Simulation summary

r²SCAN gives Sr6CdSnB6O18 (R-3, #148) a bulk modulus of 85 GPa.

r²SCAN predicts that AlSiTe3 (P-31m, #162) has a density of 4.75 g/cm³, an energy above competing phases of 9 meV/atom and a cohesive energy of 3.35 eV/atom.

r²SCAN predicts that Zr6N5 (C2/m, #12) has an elongation of the equilibrium shape of 1.02, a flatness of the equilibrium shape of 1, a share of the equilibrium shape on its main form of face of 66.5 %, a mean surface energy of the equilibrium shape of 1.58 J/m², a formation energy of a 5 nm particle of -1.604 eV per atom and a sphericity of the equilibrium shape of 0.81.

r²SCAN predicts that a neutral S vacancy in Sc3SiS2 (Cmcm) (S-rich) has a formation energy of 4.40 eV.

r²SCAN predicts that Hf6CO2 (P-31m) has a net magnetic moment of 0.00 μB per atom.

r²SCAN gives the (021) surface of Hf2Ni6Pt (C2/m) (no spin) a surface energy of 2.35 J/m².

r²SCAN gives the (11-20) surface of Ca2Au6Sb (P-3m1) a surface energy of 0.74 J/m².

r²SCAN gives In4S5 (C2/m, #12) a net magnetic moment of 0.00 μB per atom.

r²SCAN gives the (100) surface of Sr2Ca2In2N (I41/amd) a work function of 2.95 eV.

the study of doping limits (r2SCAN+rVV10, against HSE06's band edges) gives Cu2TeCl2 (R3, #146) a p-type doping limit above the valence-band top of 0.07 eV.

r²SCAN gives a (0001)-oriented Cu9Mg2Dy surface (P63/mmc, #194) a work function of 3.56 eV.

r²SCAN predicts that BaBS3 (P1, #1) has a formation energy of -1.28 eV per atom.

r²SCAN predicts that Pa15TiN16 (Im-3m) has a net magnetic moment of 0.00 μB per atom.

optB86b-vdW predicts that ZrSe2S (P21/m, #11) has a formation energy of -1.20 eV per atom.

r2SCAN+U gives Ti3Cr5Li4O16 (Cm, #8) a density of 4.13 g/cm³ and an energy above competing phases of 31 meV/atom.

HSE gives MoCrLaCaO6 (Pc, #7) a net magnetic moment of 0.10 μB per atom.